| crystal | system | theory | remark | result |
|---|---|---|---|---|
| Si(100)-2×1 saturated with coadsorbed OH and H (one pair per dimer, all OH on one side of the row) | reaction O-H* + InMe3 → O-InMe2* + CH4 (first ligand exchange), 1.18 nm² cell | HSE06-D3(BJ)//r2SCAN+rVV10 with a ωB97M-V cluster correction | not checked against measurements | adsorption energy before reaction (negative if bound) -0.96 eV; reaction energy (from the separated reactants to the separated products) -1.81 eV; reaction energy (from the separated reactants to the adsorbed products, before desorption) -1.97 eV; desorption energy of the gaseous product 0.16 eV |
| α-cristobalite SiO2(101) with 4.9 single silanols per nm² | etch step (*O)3TiF + H2O(g) → (*O)2TiF(OH)···*OH (H2O adding across the Ti-O back bond; Ti in place of the reacting Si atom), 1.63 nm² cell | HSE06-D3(BJ)//r2SCAN+rVV10 with a CCSD(T) cluster correction | not checked against measurements | adsorption energy before reaction (negative if bound) -0.66 eV; reaction energy (from the separated reactants to the product) -0.11 eV |